DFT results

According to r2SCAN meta-GGA, a Co_Al center in luzonite-type Ga0.75Al0.25As (ordered alloy) has a minimum Co–As interatomic distance in charge state 0 of 2.34 angstrom, a Co off-site displacement, q = 0 of 0.00 angstrom, a minimum Co–As interatomic distance in charge state -1 of 2.37 angstrom and a Co off-site displacement, q = -1 of 0.00 angstrom.